Simulation summary

With DFT-r2SCAN, we obtain for La5MgSn3 (space group P63/mcm) a states at Fermi level with spin-orbit coupling of 0.55 per eV per atom.

With DFT-r2SCAN, we obtain for BaAu$_{2}$Zn$_{2}$In (space group #164) a states at Fermi level with spin-orbit coupling of 0.42 per eV per atom.